Computed values

* amorphous In-Ga-Zn-O (In:Ga:Zn = 1:1:4), O atom (bonded to 3 Zn; 3.73 Å from the defect) at an O vacancy holding one H (charge -1; as H on metal; the missing O was bonded to 4 Zn; nearest metals Zn at 1.1 Å, Zn at 1.6 Å, Zn at 2.2 Å, Zn at 3.2 Å and Zn at 3.3 Å): HSE06 on r²SCAN geometries (remark: such values missed their lab check; a learned potential made the glass; metals trap two of the electrons, and in HSE06 such forms are almost never as stable as charge +1; includes a lasting rearrangement of the glass) nuclear quadrupole coupling constant C_Q of ¹⁷O 4.30 MHz
* perovskite SrSnO3, (111) film at +2% biaxial strain, space group P21/c, pseudocubic axes a ≤ b ≤ c, single domain at 0 K and fixed strain: PBEsol (remark: not checked against measurements) smallest principal static dielectric constant ε_s,min 16.4, intermediate principal value of the static permittivity tensor 18.3, ε_static (largest eigenvalue) 19.9
* diamond (carbon), B_C, charge state q = 0, spin S = 1/2: r2SCAN (remark: rough, as its electronic state depends on the k-points; the force constants are rough; sensitive to a small gap between the defect's levels) B self-force constant along the softest principal axis 32.9 eV/Å², on-site IFC of B (intermediate axis) 37.8 eV/Å², maximum principal value of the onsite force-constant tensor Φ_ii of the boron atom 37.8 eV/Å²
* the reaction CH3C(O)NCH2* + O* → CH3C(O)NCH* + OH* on Ir(111): harmonic transition-state theory on optB88-vdW//rev-vdW-DF2 (remark: the same calculation in rev-vdW-DF2 missed its lab check on barriers) log10 of the forward rate coefficient in s⁻¹ per surface site at 200 °C, for unit coverages of the reactants -0.6, log10 of the forward rate coefficient in s⁻¹ per surface site at 300 °C, for unit coverages of the reactants 1.9, log10 of the forward rate coefficient in s⁻¹ per surface site at 400 °C, for unit coverages of the reactants 3.6, log10 of the reverse rate constant in s⁻¹ at 300 °C, per site at unit coverages 5.8
* gas-phase dissociative ionization e⁻ + AlBr3(SMe2) → AlBr3⁺ + Me2S + 2 e⁻: PBE0-D3(BJ)//ωB97X-D3(BJ) (remark: not checked against measurements) thermochemical onset at 0 K 11.60 eV
* 4H-SiC(0001) with 1 ML of OH (one atop each surface Si), RuO4 adsorbed, at a gas pressure of 10 Pa, in a 0.98 nm² simulation cell: transition-state theory on HSE06-D3(BJ)//r²SCAN+rVV10 (remark: not checked against measurements; an electron probably moves on adsorption; on the hexagonally stacked one of this polytype's two terraces) log10 of the equilibrium fractional coverage by the intact molecule at 250 °C, ignoring reactions -8.1
* bare Ru(0001) surface, C atom (bonded to 2 H and 2 C; one of 2 alike) of intact adsorbed BuNH2, 0.99 nm⁻² coverage: r²SCAN on r²SCAN+rVV10 geometries ground-state QTAIM charge of C 0.08 e, Q_Bader of C (final state, incl. core-hole charge) -1.08 e, gain in QTAIM electron population of the adsorbate due to the core hole (exaggerates the charge transfer) 0.39, highest minus lowest initial-state C 1s core-level shift (CLS) among like atoms 0.20 eV
* A-lanthanum(III) oxide, N_O, charge 0, spin 1/2, on the O site with 6 La at a mean 2.73 Å, about D3d symmetry, nucleus: La with 6 O at 2.35 to 2.73 Å and 1 N at 2.76 Å, 2.76 Å from the atom with the most spin, mean of 6 alike: DD-PBE0 on HSE06 geometries (remark: the isotropic part lacks core polarization) ¹³⁹La isotropic hyperfine coupling constant 3.95 MHz, anisotropic ¹³⁹La hyperfine coupling constant b (A∥ = a + 2b) 9.68 MHz